Formula; Case; Theory; Remark; Result
thermal ALD of TiSi2 from Ti(CH3CH(CH3)O)4 with subsequent Si3H8 doses, on the (021) face (a < c < b) of C49-TiSi2 terminated by Si; doses: 10 Pa for 2 s then 100 Pa for 10 s, with 5 s purges; a mean-field microkinetic model on rev-vdW-DF2 (worse than guessing on published processes); "this model missed its lab check; growth from the precursor alone may be false; the model has no sink for the precursor's carbon, so any that stays limits growth; no growth of TiSi2, with solid SiC favoured; that may be false, as this functional puts deposition too far uphill; the precursor alone deposits more if its residues can form a compound"; "net growth per cycle of silicon at a deposition temperature of 400 °C 0.00 atoms/nm²; net growth per cycle of titanium at a deposition temperature of 400 °C 0.00 atoms/nm²"
thermal ALD of Ti5Si3 on Si/Ti-terminated Ti5Si3(0001) from Ti(N(CH3)2)2Cl2, then SiH2Cl2; doses: 10 Pa for 2 s then 100 Pa for 10 s, with 5 s purges; a mean-field microkinetic model on RPBE//rev-vdW-DF2 (worse than guessing on published processes); "this model missed its lab check; growth from the precursor alone may be false; the model has no sink for the precursor's carbon, so any that stays limits growth; some by-products' volatility is assumed; etching; that may be false, as this functional puts deposition too far uphill; the amount may depend on the film's assumed reach"; "net growth per cycle of silicon at a deposition temperature of 200 °C -5.6 atoms/nm²; net growth per cycle of titanium at a deposition temperature of 200 °C -9.4 atoms/nm²; net growth per cycle of silicon at a deposition temperature of 300 °C -5.6 atoms/nm²; net growth per cycle of titanium at a deposition temperature of 300 °C -9.4 atoms/nm²"
thermal ALD of TiSi on Si-terminated TiSi(210) (axes b < c < a) from TiCpCl3, then SiH2Cl2; doses: 10 Pa for 2 s then 100 Pa for 10 s, with 5 s purges; a mean-field microkinetic model on rev-vdW-DF2 (worse than guessing on published processes); "this model missed its lab check; the model has no sink for the precursor's carbon, so any that stays limits growth; some by-products' volatility is assumed; no growth of TiSi, with solid SiC favoured; that may be false, as this functional puts deposition too far uphill"; "net growth per cycle of silicon at a deposition temperature of 200 °C 0.00 atoms/nm²; net growth per cycle of titanium at a deposition temperature of 200 °C 0.00 atoms/nm²; net growth per cycle of silicon at a deposition temperature of 300 °C 0.00 atoms/nm²; net growth per cycle of titanium at a deposition temperature of 300 °C 0.00 atoms/nm²; net growth per cycle of silicon at a deposition temperature of 400 °C 0.017 atoms/nm²; net growth per cycle of titanium at a deposition temperature of 400 °C 0.0084 atoms/nm²"